First-principles data

We ran PBEsol on trigonal Zn4SSe3 (P3m1, trigonal) (biaxially strained by -1.5% in the (0001) plane, cell otherwise fixed) (remark: without LO-TO splitting) and found that its ω_max(Γ) is 324 cm^-1. When trigonal Ga2AlAsBi2 (P3m1, trigonal) is calculated with r2SCAN (remark: without LO-TO splitting), the ω_max(Γ) is 343 cm^-1. We ran HSE06 on monoclinic Nb-V-Mo compound Nb5VMo2 (C2, monoclinic) (remark: without LO-TO splitting) and found that its ω_max(Γ) is 250 cm^-1. We ran r2SCAN on tetragonal GaInCuAgTe4 (I-4, tetragonal) (remark: without LO-TO splitting) and found that its ω_max(Γ) is 199 cm^-1.